Computed values

Crystal  Case  Theory  Remark  log10(r/s⁻¹) per free site from the gas at 1 Torr and 400 °C  log10(kf/s⁻¹) at 100 °C starting from the adsorbed pre-reaction complex
α-cristobalite SiO₂(101) with a single-silanol surface concentration of 4.9 × 10¹⁴ cm⁻²  reaction Ga-O-H* + InMe3 → Ga-O-InMe2* + CH4 (next cycle's ligand exchange; following O-H* + GaMe3 → O-GaMe2* + CH4 and then O-GaMe2* + H2O → O-GaMe(OH)* + CH4 and then O-GaMe(OH)* + H2O → O-Ga(OH)2* + CH4; the grafted Ga is bonded to one O and one OH of the surface), 1.63 nm² cell  transition-state theory on RPBE//r²SCAN+rVV10  r2SCAN+rVV10 missed its lab check on barriers; the reference surface relaxed to a lower form; the starting fragment isn't quite the equation's  -1.9  7.7